Task: estimate the r²SCAN+rVV10 result for a surface O atom (bonded to 3 La, and to Mo of the adsorbate; 0.8 Å below the adsorbate-free surface's top heavy atom) beside intact adsorbed MoO2Cl2 on hydroxyl-terminated hexagonal La2O3(0001) with a surface OH density of 10.0 nm⁻² (surface concentration Γ = 0.83 nm⁻²) (remark: one of several forms of this termination; the surface is metastable, as it has a lower form; partly dissociated, with a bond stretched by over 18%; a bond of the surface opens).
Answer: shortest O-La bond distance 2.48 angstrom, longest O–La bond length 2.71 angstrom and length of the O-Mo bond to the adsorbed species 1.86 angstrom

Task: estimate the DD-PBE0 on HSE06 geometries result for the F–Sc complex (F_O–Sc_Zr) in monoclinic zirconia (charge +1, spin 1/2, on the O site with 3 Zr at a mean 2.09 Å, about C1 symmetry, nucleus: O with 3 Zr at 2.06 to 2.15 Å, 2.72 Å from the atom with the most spin).
Answer: isotropic part of the ¹⁷O hyperfine tensor -4.70 MHz, ¹⁷O anisotropic HFCC A_aniso (A∥ = A_iso + 2A_aniso) -7.66 MHz, ¹⁷O quadrupole coupling constant 0.78 MHz and spin-up minus spin-down electron count in the atom's Voronoi cell 0.043 electrons

Task: estimate the HSE06 ΔSCF on r²SCAN+rVV10 geometries result for a C atom (bonded to 3 H and O) of intact adsorbed SiMe3(OMe) on Ge(100)-p(2×2) (clean, buckled dimers) (surface concentration Γ = 0.78 nm⁻²) (remark: not checked against measurements).
Answer: C 1s binding energy shift with respect to C bonded to 3 H and O in gaseous methoxytrimethylsilane -0.62 eV

Task: estimate the PBEsol on r²SCAN geometries result for interstitial O (4.3 Å into the monoclinic ZrO2(010) from the electrode's outer plane; nearest its centre are O at 0.0 Å, Zr at 2.1 Å and Zr at 2.1 Å) in a stack of monoclinic ZrO2(010) between TiN(001) electrodes with 5.5 more O per nm² (remark: atoms' shifts narrowly missed their lab check; one small model of the interface; includes a wider rearrangement of the stack).
Answer: defect-induced ΔEB(Zr 3d) (initial state, one atom 2.1 Å from the defect center, lower of 2 distinct values there) -0.50 eV, mean defect-induced chemical shift of the zirconium 3d binding energy (initial state, 2 atoms, higher-valued of 2 environments at 2.1 Å from the defect centre) -0.06 eV, change in initial-state O 1s binding energy caused by the defect at one atom 2.5 Å from its centre -0.08 eV, change in initial-state O 1s binding energy caused by the defect at one atom 2.6 Å from its centre -0.06 eV, initial-state O 1s core-electron binding energy shift (ΔCEBE) induced by the defect on one atom lying 2.8 Å from its centre, the 3rd of 3 classes at that radius from highest to lowest value -0.41 eV and mean defect-induced initial-state ΔEB(O 1s) over 2 atoms 2.8 Å from the defect's centre (2nd highest of 3 groups there) -0.08 eV

Task: estimate the harmonic transition-state theory on rev-vdW-DF2 result for the reaction SiN(CH3)2* + H* → HN(CH3)2* + Si* on Ni/Si-terminated NiSi(010) (axes b < a < c) (remark: this method missed its lab check on barriers; the saddle is only one stage's, and another may be higher; DFT didn't follow the whole path).
Answer: log10 of the forward reaction rate per site in s⁻¹ at unit coverages and 200 °C -3.2, log10 of the forward reaction rate per site in s⁻¹ at unit coverages and 300 °C -0.3, log10 of the forward reaction rate per site in s⁻¹ at unit coverages and 400 °C 1.8 and log10 of the backward rate constant in site⁻¹ s⁻¹ at 300 °C and unit coverages 2.8

Q: What does DFT (r2SCAN) give for GaP (F-43m) at 6.25% C occupancy of the P site (1.5×10²¹ C atoms per cm³) (periodic dopants in the neutral charge state, lattice vectors of the r2SCAN-relaxed undoped host) (remark: not checked against measurements)?
A: The (E_VBM − EF)_SOC − (E_VBM − EF)_noSOC for the rigid-band pristine host with the same number of holes is 0.027 eV.

Q: What does DD-r²SCAN give for the Be–C complex (Be_Ga–C_O) in β-gallium oxide (space group No. 12) (ground-state configuration in each charge state) (remark: the pair may not be bound; not checked against measurements)?
A: The defect relaxation volume in charge state -1 at EF = E_VBM is -0.6 Å3, the relaxation volume in charge state -1 with the Fermi level at the conduction band minimum is -7.8 Å3, the strain derivative of the defect formation energy, dE_f/dε, for biaxial tension in the (001) plane, q = -1, EF at the VBM is -173 meV/% and the dE^f/dε under [100] uniaxial tension, charge state -1, EF = EV is -88 meV/%.

Q: What does DFT (r2SCAN) give for a Ge dangling bond (backed by two Si and one Ge) with added SH near the interface of SiO2 on relaxed Si0.25Ge0.75(001) (1.4 Å into the Si0.25Ge0.75 from interface 1) (remark: one site in one model; shallow levels aren't counted; a lower structure may be missing; its depth differs with its charge)?
A: The lowest-energy charge state over the entire Si0.25Ge0.75 bandgap is 0.00 e.

Task: estimate the HISS result for a Ga vacancy near the interface of SiO2 on the polar faces of Al0.25Ga0.75N (3.9 Å into the Al0.25Ga0.75N from interface 2, the N face, (000-1), of Al0.25Ga0.75N against SiO2, at a site bonded to 4 N) (remark: one site in one model; the defect moves or rebonds away from this site; not converged with the cell's size; a broken-symmetry spin state; the same calculation in HSE06 missed its lab check).
Answer: U_eff (q = +2) 0.38 eV

Task: estimate the hybrid DFT (HSE06) result for the N–H complex (N_S–H_i) in 2H-tungsten disulfide (space group No. 194) (2H polytype, at the measured lattice, charge 0, C3v symmetry, local vibrational mode: the 3rd highest of 4).
Answer: harmonic vibrational frequency 638 1/cm

Task: estimate the r²SCAN+rVV10 result for the reaction O-Sn(NMe2)(OH)2* + H2O → O-Sn(OH)3* + HNMe2 (co-reactant's ligand exchange; following O-H* + Sn(NMe2)4 → O-Sn(NMe2)3* + HNMe2 and then O-Sn(NMe2)3* + H2O → O-Sn(NMe2)2(OH)* + HNMe2 and then O-Sn(NMe2)2(OH)* + H2O → O-Sn(NMe2)(OH)2* + HNMe2; the grafted Sn is bonded to one O of the surface) on (101) face of α-cristobalite (SiO2) bearing 4.9 single silanols (≡Si–OH) per square nanometre (A_cell = 1.63 nm²) (remark: not checked against measurements).
Answer: initial-state adsorption energy ΔE_ads (negative if energetically favourable) -0.76 eV, final-state energy with the by-product desorbed, referenced to the isolated reactants -0.09 eV, reaction energy ΔE from non-interacting reactants to adsorbed products, desorption not included -1.44 eV and desorption energy of the gaseous byproduct 1.36 eV

Task: estimate the TASK result for N on Si's site near the interface of pseudomorphic Si0.75Ge0.25 on Si(001) (2.4 Å deep on the Si side of interface 1, 4 Si bonds at the site) (remark: one site in one model; shallow levels aren't counted).
Answer: equilibrium charge state with EF = E_VBM of Si0.75Ge0.25 0.00 e and most stable defect charge when the Fermi energy is at the bottom of the Si0.75Ge0.25 conduction band -1 e